Nb14WFe (P4/mmm), neutral Nb vacancy defect (site 5 of 5), 32 atoms per supercell by r²SCAN => largest shift of a host atom 0.200 Å
Sc4In2O (I4/mmm), neutral In on the Sc site (10-fold site), 35 atoms per supercell by r²SCAN => largest shift of a host atom 0.403 Å
Ba4Au3Zn (Pmm2), neutral Au on the Zn site, 32 atoms per supercell by r²SCAN => largest shift of a host atom 0.219 Å
Y8As3Te4Se (R-3m), neutral interstitial Te, 32 atoms per supercell by r²SCAN => largest shift of a host atom 2.595 Å
Fe8Ga (I4/mmm), neutral Ga on the Fe site (14-fold site), 27 atoms per supercell by r²SCAN => largest shift of a host atom 0.046 Å
SrHf3N4 (P6_3/mmc), neutral interstitial Sr, 48 atoms per supercell by r²SCAN => largest shift of a host atom 0.623 Å
Nb10Si7 (P-31m), neutral interstitial Nb, 34 atoms per supercell by r²SCAN => largest shift of a host atom 0.248 Å
BaIrRhO6 (P312), neutral Li interstitial, 27 atoms per supercell by r²SCAN => largest shift of a host atom 0.199 Å
Ba2Sr2Pd (P4/mmm), neutral Ar interstitial, 30 atoms per supercell by r²SCAN => largest shift of a host atom 4.183 Å
Cs4HBr3 (Cmmm), neutral interstitial H, 32 atoms per supercell by r²SCAN => largest shift of a host atom 2.953 Å
Ir3B2 (Fdd2), neutral He interstitial, 30 atoms per supercell by r²SCAN => largest shift of a host atom 0.162 Å
MgSc2Ni (P4/mmm), neutral H interstitial, 32 atoms per supercell by r²SCAN => largest shift of a host atom 0.165 Å
NdSeF (P4/nmm), neutral Cu interstitial, 24 atoms per supercell by GGA-PBEsol => largest shift of a host atom 0.089 Å
AgAl2Te4 (P-42m), neutral interstitial Te, 28 atoms per supercell by r²SCAN => largest shift of a host atom 3.882 Å
HfCr3Ge2 (P6_3/mmc), neutral C interstitial, 36 atoms per supercell by GGA-PBEsol (remark: doubtful) => largest shift of a host atom 0.391 Å
Zr5Ge3 (Fmmm), neutral H interstitial, 32 atoms per supercell by r²SCAN => largest shift of a host atom 0.037 Å
BaLaF5 (C2/c), neutral Cu interstitial, 28 atoms per supercell by HSE => largest shift of a host atom 0.639 Å
RuGaF6 (R-3), neutral Li interstitial, 32 atoms per supercell by r²SCAN => largest shift of a host atom 0.108 Å
LiAgPb2Cl6 (R3), neutral O interstitial, 40 atoms per supercell by r²SCAN => largest shift of a host atom 1.110 Å
Zr2CuS4 (I41/amd), neutral S vacancy, 28-atom cell by r²SCAN => largest shift of a host atom 0.589 Å
Sr3Zn3Al (P-1), neutral Zn vacancy (next to 1 Al and 1 Zn), 28-atom cell by r²SCAN => largest shift of a host atom 0.268 Å
BC8 elemental silicon, neutral H interstitial, 32 atoms per supercell by GGA-PBEsol => largest shift of a host atom 0.143 Å
FeCuBi2O6 (R3), neutral O vacancy defect (3-fold site), 40 atoms per supercell by r²SCAN (remark: not the ground state; doubtful) => largest shift of a host atom 0.556 Å
Pd3Se8 (R-3), neutral H interstitial, 44 atoms per supercell by r²SCAN => largest shift of a host atom 0.422 Å
Ga4Al2PAs5 (Pm), neutral Cu interstitial, 24-atom cell by r²SCAN => largest shift of a host atom 0.140 Å
Ti2WGe2 (P4/mbm), neutral N interstitial, 30 atoms per supercell by r²SCAN => largest shift of a host atom 0.158 Å
Na2PtTe2 (Cmc2_1), neutral Te vacancy defect (7-fold site), 30 atoms per supercell by r²SCAN => largest shift of a host atom 0.208 Å
Hf4GeC2S (P-6m2), neutral interstitial C, 32 atoms per supercell by r²SCAN => largest shift of a host atom 0.057 Å
Ca2SnBiO6 (R3), neutral interstitial Ca, 30 atoms per supercell by r²SCAN => largest shift of a host atom 0.731 Å
K2NaMnCl6 (I4/m), neutral interstitial Cl, 30 atoms per supercell by r²SCAN => largest shift of a host atom 0.793 Å
Ta5TiC5Si (Cm), neutral H interstitial, 36 atoms per supercell by r²SCAN => largest shift of a host atom 0.309 Å
TaMo15 (Pm-3m), neutral H interstitial, 32 atoms per supercell by r²SCAN => largest shift of a host atom 0.077 Å